At the PBEsol level, the hexagonal Sn₂V (0001) surface (space group P6₄22, no. 181) (thickness t = 7.3 Å) shows a work function Φ of 4.29 eV.